DFT results

We ran PBEsol on HSE06 geometries on a nearest-neighbor Mg_Si–As_Si pair in 4H-CSi (4H polytype, charge +1, spin 1, on the hexagonal site of Si and the quasi-cubic site of Si, about Cs symmetry, nucleus: As with 4 C at 1.87 to 1.94 Å, part of the defect, 5.0 Å from the atom with the most spin) and found that its ⁷⁵As nuclear quadrupole coupling constant is -32.2 MHz and its Voronoi atomic spin population ρ is 0.002 electrons.
When a nearest-neighbor Be_Ga–As_Ga pair in zinc-blende AsGa (charge 0, spin 1/2, about Cs symmetry, nucleus: As with 3 Ga at 2.48 to 2.49 Å and 1 As at 2.52 Å, 4.13 Å from the atom with the most spin, mean of 2 alike) is calculated with DD-PBE0 on HSE06 geometries, the ⁷⁵As nuclear quadrupole coupling constant is 124 MHz and the Voronoi atomic spin population ρ is 0.125 electrons.